formula & symmetry & method & calculated band gap E$_g$ [eV] \\
\hline
SnF$_2$ & Fm$\bar{3}$m & HSE06@PBE & 4.26 \\